According to GGA-PBE, Ag substituting for Mg in Mg2SiO4 (Fd-3m) (1 in 16) has a total spin moment m_s of the cell of 1 μ_B and a largest atomic spin magnetic moment of 0.382 μ_B.
At the PBE+D4 level, a carbon atom occupying a nitrogen lattice site (C_N) in AlN (+0.75% biaxial strain in the (0001) plane, 1/18 doping) (remark: doubtful) shows a total spin moment m_s of the cell of 1 μ_B.
According to GGA-PBE, a silicon atom occupying a boron lattice site (Si_B) (site 2 of 2) in trigonal Al2BAs3 (P3m1) (1 out of 6) (remark: doubtful) has a total spin moment m_s of the cell of 0.375 μ_B and a largest atomic spin magnetic moment of 0.050 μ_B.
According to RPBE, N substituting for O in PtCoO2 (R-3m) (25% N) has a total spin moment m_s of the cell of 0.634 μ_B and a largest atomic spin magnetic moment of 0.423 μ_B.
At the GGA-PBEsol level, a neutral Ba vacancy (site 2 of 2) in Ba3ZrTi2O9 (P-3m1) (30-atom cell) (remark: doubtful: the moment doesn't fit the electron count, so bands are partly filled on this k-mesh) shows a total spin moment m_s of the cell of 0.936 μ_B and a largest atomic spin magnetic moment of 0.074 μ_B.
According to GGA-PBEsol, a neutral As vacancy (site 2 of 4) in In3As2Sb (P3m1) (36-atom cell) (remark: doubtful) has a total spin moment m_s of the cell of 0.351 μ_B and a largest atomic spin magnetic moment of 0.032 μ_B.
At the AM05 level, a nitrogen atom occupying an oxygen lattice site (N_O) (site 2 of 6) in orthorhombic ordered Hf0.75Zr0.25O2 (Pmm2) (3.12% N-doped) shows a total spin moment m_s of the cell of 1 μ_B and a largest atomic spin magnetic moment of 0.463 μ_B.
At the r2SCAN+D3(BJ) level, a neutral zinc vacancy defect (Vac_Zn) (site 2 of 2) in trigonal MgZn2S3 (P3m1) (supercell size: 24 atoms) (remark: doubtful) shows a total spin moment m_s of the cell of 1.929 μ_B.
According to GGA-PBE, a phosphorus atom occupying an oxygen lattice site (P_O) (next to 1 Zr) in tetragonal ordered PbZr0.5Ti0.5O3 (P4mm) (16.7% P-doped) (remark: doubtful) has a total spin moment m_s of the cell of 0.213 μ_B and a largest atomic spin magnetic moment of 0.061 μ_B.
At the GGA-PBE level, a neutral silicon vacancy defect (Vac_Si) (site 1 of 2) in tetragonal ordered Hf0.5Zr0.5SiO4 (I-4m2) (supercell size: 36 atoms) shows a total spin moment m_s of the cell of 4 μ_B and a largest atomic spin magnetic moment of 0.699 μ_B.
According to GGA-PBEsol, a neutral magnesium vacancy defect (Vac_Mg) in trigonal ordered Mg0.5Zn0.5O (P3m1) (supercell size: 36 atoms) has a total spin moment m_s of the cell of 1.961 μ_B and a largest atomic spin magnetic moment of 0.240 μ_B.
According to GGA-PBE, a phosphorus atom occupying an oxygen lattice site (P_O) (site 4 of 5) in monoclinic TiSiO4 (C2) (1 out of 24) has a total spin moment m_s of the cell of 1.002 μ_B and a largest atomic spin magnetic moment of 0.373 μ_B.